DFT results

With DFT-r2SCAN, we obtain for the (11-20) surface of TiO (P-62m) a surface energy γ of 1.86 J/m^2.

Calculations on monoclinic Pb7AlTi8O24 (#8) with B3LYP yield a maximum on-site magnetic moment of 0.59 Bohr magnetons and a magnetization of 0.00 T.

Calculations on cubic pyrochlore Pb2Ta2O7 with DFT-r2SCAN yield a mean atomic volume of 14.0 Å³ per atom.

Calculations on orthorhombic Mn2RhGe3 (#65) with DFT-r2SCAN yield a net magnetic moment μ of 0.00 μ_B/atom.

Calculations on SrRh3Ga2 (P6/mmm) with DFT-r2SCAN yield a formation enthalpy of -0.70 eV per atom.

With DFT-r2SCAN, we obtain for the neutral Al vacancy in rhombohedral Al2Ti5N3 (#166) a net magnetic moment of the vacancy supercell relative to the pristine supercell of 2.09 Bohr magnetons.

Calculations on hexagonal CoRu3 (#194) with DFT-r2SCAN yield a ρ of 11.77 g/cm^3, a signed distance to the hull of all other phases (positive above) of 128 meV atom⁻¹, a cohesive energy per atom of 5.78 eV per atom and a total density of states (TDOS) at EF of 0.99 per eV per atom.

Calculations on rhombohedral TaCo (#166) with DFT-r2SCAN yield a maximum on-site magnetic moment of 1.72 Bohr magnetons, a magnetization of 0.07 T, a magnitude of the spin polarisation of the Fermi-level density of states of 5 % and a ferromagnetic stabilization energy relative to the lowest competing magnetic order of -12 meV per magnetic atom.

With DFT-r2SCAN, we obtain for a (011) slab of monoclinic Lu4Al2O9 a surface energy γ of 1.49 J/m^2.

With r2SCAN+rVV10, we obtain for the (011) surface of PbTiO3 (Amm2) a surface energy γ of 1.15 J/m^2.

With DFT-r2SCAN, we obtain for a (101) slab of tetragonal RuCu2Zn5 (#139) a surface energy γ of 1.35 J/m^2.

Calculations on Mn4FeGa (C2/m) with DFT-PBEsol yield a net magnetic moment μ of 0.00 μ_B/atom.